First-principles data

At the optB88-vdW level, Ta3Rh5 (Cmmm) (+1.6% biaxial strain in the (001) plane) shows a calculated bandgap energy of 0.0 eV.
At the r2SCAN meta-GGA level, ordered CuGa0.5Al1.5 (P-4m2) shows a near-Fermi-level density of states (DOS, window half-width ≈ 0.2 eV) of 0.264 states/eV per atom, an intraband plasma frequency ωp (isotropic average) of 8.049 eV, a ħω_p,ab of 8.133 eV, a ħω_p,c of 7.877 eV, an orientation-averaged ρλ product of 9.475 10⁻¹⁶ Ω m² and a product of resistivity and electron mean free path in the ab plane of 9.297 10⁻¹⁶ Ω m².